Simulation summary

Task: estimate the a search for surface states (r2SCAN+rVV10) result for AgAlBe₂Te₄ in Pmn2₁, #31.
Answer: theoretical surface E_g with a semi-local functional 2.04 eV

Q: What does a search for surface states (r2SCAN) give for chalcopyrite cadmium silicon diarsenide (remark: may differ on a face or cut of like energy)?
A: The theoretical surface E_g with a semi-local functional is 0.85 eV.